- hexagonal tungsten disulfide (0001) covered by cubic scandium trialuminide (111): r²SCAN+rVV10 with HSE06 band edges (remark: this method failed a lab check: a barrier's change between two metals on one substrate) Schottky barrier Φn 0.36 eV, Schottky barrier Φp 1.15 eV
- TiCr2 on AlGaAs2(110): r²SCAN with HSE06 band edges (remark: this method failed its lab check) Schottky barrier Φn 0.77 eV, Schottky barrier Φp 0.97 eV
- hexagonal cadmium sulfide (11-20) covered by cubic tantalum nitride (100): r²SCAN+rVV10 with HSE06 band edges (remark: this method failed a lab check: a barrier's change between two metals on one substrate) Schottky barrier Φn 0.08 eV, Schottky barrier Φp 2.11 eV
- palladium/cadmium selenide (0001) Schottky junction: r²SCAN with HSE06 band edges (remark: this method failed a lab check: a barrier's change between two contacts on one III–V crystal; this method failed a lab check: a barrier's change between two nitrides or other such compounds on Si or Ge) Schottky barrier Φn 0.08 eV, Schottky barrier Φp 1.33 eV [lab value: Pd on CdSe: Schottky barrier for electrons 0.42 eV (n-type)]
- rhombohedral alumina(0001) covered by L10 NbIr(101): r²SCAN+rVV10 with HSE06 band edges (remark: this method failed a lab check: a barrier's change between two metals on one substrate) Schottky barrier Φn 4.27 eV, Schottky barrier Φp 3.92 eV
- ScPd3 on GaAs(110): r²SCAN with HSE06 band edges (remark: this method failed its lab check) Schottky barrier Φn 0.82 eV, Schottky barrier Φp 0.41 eV
- Cr(110) on Sr-ended SrHfO3(101) (orthorhombic perovskite structure): r²SCAN+rVV10 with HSE06 band edges Schottky barrier Φn 1.83 eV
- zinc oxide (10−10)–gold(001) interface: r²SCAN+rVV10 with HSE06 band edges Schottky barrier Φn 0.68 eV [lab value: Au on ZnO: Schottky barrier for electrons 0.65 eV (298 K, vacuum-cleaved surface, photoresponse)]
- Si→Ga substitution at the NiSi(010)/Si(001) junction interface, 1.69×10¹⁴ per cm²: hybrid DFT (HSE06) (remark: an idealized interface; the same calculation in r2SCAN failed its lab check) n-type Schottky barrier height 0.72 eV, Schottky barrier height for holes 0.43 eV
- Os on Si(001): r²SCAN with HSE06 band edges Schottky barrier Φn 0.58 eV, Schottky barrier Φp 0.54 eV [lab value: Os on Si: Schottky barrier for electrons 0.7 eV (300 K, n-type)]
- hexagonal molybdenum ditelluride (0001) covered by cubic ZrIr3(111): r²SCAN+rVV10 with HSE06 band edges (remark: this method failed a lab check: a barrier's change between two metals on one substrate) Schottky barrier Φn 0.38 eV, Schottky barrier Φp 0.83 eV
- amorphous PrYO3 on 4H-SiC: r²SCAN with hybrid band edges (remark: a learned potential made the glass; this method failed a lab check: barrier for electrons; 4f levels left out) CBO (insulator relative to the semiconductor) 0.082 eV
- TaMoN/O-terminated diamond(100) Schottky junction: r²SCAN with HSE06 band edges (remark: this method failed its lab check) Schottky barrier Φn 3.38 eV, Schottky barrier Φp 1.92 eV
- Hf3Si2/diamond(111) Schottky junction: r²SCAN with HSE06 band edges (remark: this method failed its lab check) Schottky barrier Φn 4.03 eV, Schottky barrier Φp 1.27 eV
- ScNi2Ga on CdTe(110): r²SCAN with HSE06 band edges (remark: this method failed its lab check) Schottky barrier Φn -0.32 eV, Schottky barrier Φp 1.56 eV
- Gd3Si5/silicon(110) Schottky junction, with F segregation: r²SCAN with HSE06 band edges (remark: this method failed its lab check; 4f levels left out) Schottky barrier Φn 0.39 eV, Schottky barrier Φp 0.73 eV
- silver/InAlP2(110) Schottky junction: r²SCAN with HSE06 band edges (remark: this method failed a lab check: a barrier's change between two contacts on one III–V crystal; this method failed a lab check: a barrier's change between two nitrides or other such compounds on Si or Ge) Schottky barrier Φn 1.41 eV, Schottky barrier Φp 0.83 eV
- TiCo2/3C-SiC(100) Schottky junction: r²SCAN with HSE06 band edges (remark: this method failed its lab check) Schottky barrier Φn 0.65 eV, Schottky barrier Φp 1.57 eV
- hexagonal tungsten diselenide (0001) covered by antifluorite diiridium phosphide (111): r²SCAN+rVV10 with HSE06 band edges (remark: this method failed a lab check: a barrier's change between two metals on one substrate) Schottky barrier Φn 0.69 eV, Schottky barrier Φp 0.72 eV
- tin dioxide (101)–platinum(001) interface: r²SCAN+rVV10 with HSE06 band edges Schottky barrier Φn 0.35 eV
- trichromium silicide/silicon(100) Schottky junction, with Ge segregation: r²SCAN with HSE06 band edges (remark: this method failed its lab check) Schottky barrier Φn 0.55 eV, Schottky barrier Φp 0.57 eV
- bismuth oxide (010)–nickel(111) interface: r²SCAN+rVV10 with HSE06 band edges (remark: the interface didn't stay intact) Schottky barrier Φn 1.08 eV
- Y2In/SiGe(100) Schottky junction: r²SCAN with HSE06 band edges (remark: this method failed its lab check) Schottky barrier Φn 0.33 eV, Schottky barrier Φp 0.70 eV
- NiSi(001)/Si(001) interface with W substituted for Ni, 1.12×10¹⁴ per cm²: DFT (r2SCAN) (remark: a lone dopant may differ; an idealized interface; this method failed its lab check) n-type Schottky barrier height 0.60 eV, Schottky barrier height for holes 0.18 eV